{"compound": "monoclinic HfO2", "space_group": "P21/c", "system": "tellurium replacing oxygen, charge -1, spin 1/2, on the O site with 3 Hf at a mean 2.08 Å, about C1 symmetry, nucleus: Hf with 7 O at 2.04 to 2.28 Å, 3.03 Å from the atom with the most spin", "method": "PBEsol on HSE06 geometries", "remark": "hardly checked against measurements for such a metal; the orbital term is left out, and may be large; the isotropic part lacks core polarization", "A_iso(¹⁷⁷Hf) [MHz]": -12.3, "¹⁷⁷Hf anisotropic hyperfine parameter b (A∥ = a + 2b) [MHz]": 5.72}